Formula  Space group  Method  Calculated E_gap [eV]  lab value
S₄SrY₂  #122  r2SCAN meta-GGA  2.6  S4SrY2 (orthorhombic, Pnma): band gap = 3.1 eV
Ni₂O₁₀P₂U  #12  HSE06 hybrid DFT  3.3  -
C₈H₁₂BClN₄Se₂Zn  #2  HSE06 hybrid DFT  4.3  -
Cl₆MgZn₂  #72  HSE06 hybrid DFT  6.0  -